the gas-phase dissociative ionization e⁻ + Ru(CO)(PMe3) → Ru(CO) + PMe3⁺ + 2 e⁻
functional: PBE0-D3(BJ)//ωB97X-D3(BJ)
remark: not checked against measurements; a ground state's spin is unsure
thermochemical threshold energy at 0 K: 9.37 eV

Mo(CO)6 (g) + 6 N2O (g) = Mo (s) + 6 CO2 (g) + 6 N2 (g)
functional: ωB97M-V with measured sublimation enthalpies
remark: this method missed its lab check
reaction enthalpy at 298 K: -20.74 eV

one sodium atom on free-standing monolayer 1H-TaS2 with oxygen in place of one sulfur of the upper face, where it lands from above, in a periodic sheet of 48 atoms
functional: rev-vdW-DF2
work function (on the atom's side): 5.17 eV

dissociation of SnCl4 into SnCl3 and Cl in the gas phase
functional: ωB97M-V//ωB97X-D3(BJ)
remark: not checked against measurements
bond dissociation energy at 0 K: 3.56 eV

hydrogen interstitial close to the amorphous Al2O3/amorphous SiO2 interface, 3.6 Å into the amorphous SiO2 from interface 2, bonded to 1 O at charge +1, bonded to 1 Si at charge -1, Fermi level at the VBM of amorphous Al2O3, against H2 molecules
functional: HISS
remark: one site in one model; a lower state of another sort isn't counted; not checked against measurements
formation energy (charge 0): 2.27 eV

the reaction CH4* → CH3* + H* on Si-terminated Mo3Si(110)
functional: rev-vdW-DF2
remark: not checked against measurements
reaction energy (each species adsorbed separately): 0.22 eV

near-interfacial V_O defect with one S atom added, a-Al2O3 on a-InGaZn4O7, 0.1 Å into the amorphous Al2O3 from interface 1
functional: r2SCAN
remark: one site in one model; a nearby site is lower; a lower state of another sort isn't counted; a lower structure may be missing; includes a wider rearrangement of the stack; not checked against measurements
binding energy (positive if bound) relative to a free S atom (Fermi level at mid-gap of amorphous InGaZn4O7): 2.70 eV
binding energy (positive if bound) relative to a free S atom (Fermi level at the CBM of amorphous InGaZn4O7): 4.02 eV

gaseous NbOF, name: fluorooxoniobium
functional: ωB97M-V//ωB97X-D3(BJ)
Nb 4d share of the orbital emptied by vertical ionization: 49 %
Nb 5s share of the orbital emptied by vertical ionization: 40 %
share of the orbital emptied by vertical ionization that lies outside the free atoms' occupied shells: 6 %
root-mean-square radius of the orbital emptied by vertical ionization: 1.6 Å

zinc-blende GaAs in F-43m, N on As's site next to a vacancy of As, in its lowest form at each charge
functional: HSE06
remark: a charge isn't stable at this strain
change in formation energy at -2% biaxial strain in the (001) plane in the most favourable orientation (charge +3, Fermi level at the valence band top): 87 meV
change in formation energy at -1% strain under uniaxial stress along [110] in the most favourable orientation (charge +3, Fermi level at the valence band top): 144 meV

the gas-phase dissociative ionization e⁻ + InCl2Br → InClBr⁺ + Cl + 2 e⁻
functional: B2GP-PLYP-D3(BJ)//ωB97X-D3(BJ)
remark: not checked against measurements
thermochemical threshold energy at 0 K: 11.54 eV

amorphous In-Ga-Zn-O (In:Ga:Zn = 4:1:1), O atom (bonded to 3 In and 1 Zn; 3.46 Å from the defect) at an O vacancy holding one H (charge -1; as H on metal; the missing O was bonded to 2 In, 1 Ga and 1 Zn; nearest metals Zn at 1.8 Å, In at 1.8 Å, Zn at 2.5 Å, In at 2.7 Å and In at 3.5 Å)
functional: r2SCAN
remark: such values missed their lab check; a learned potential made the glass; it may ionize in a larger cell; metals trap two of the electrons, and in HSE06 such forms are almost never as stable as charge +1
quadrupole coupling C_Q of ¹⁷O: 2.43 MHz
field-gradient asymmetry η: 0.67

hydroxylated monoclinic HfO2(-111), with 2.3 terminal OH and 2.3 bridging OH per nm², reaction O-H* + AlCl3 → O-AlCl2* + HCl (first ligand exchange), 1.31 nm² cell
functional: r2SCAN+rVV10
remark: other bonds change too
highest occupied level of the slab (after the step, with any gaseous product gone, relative to vacuum): -7.28 eV
lowest unoccupied level of the slab (after the step, with any gaseous product gone, relative to vacuum): -2.43 eV
change in the cell's outward dipole (after the step, with any gaseous product gone, from the surface before the step): -0.18 e Å